Simulation summary

Calculations on a cluster of 5 Ru atoms on TiN(111) where the next N layer is replaced in full by O (lowest form found, unreacted with the surface) with RPBE (remark: the same calculation in r2SCAN+rVV10 missed its lab check; an idealized termination) yield an energy gain per atom on clustering of isolated adatoms (positive if clustering is favourable) of 1.32 eV, an adatom detachment energy (one atom, final state an isolated adatom) of 2.31 eV, a formation energy per metal atom (reference: bulk metal) of 2.55 eV and a mean adsorption energy per atom relative to free atoms (positive = exothermic) of 3.42 eV.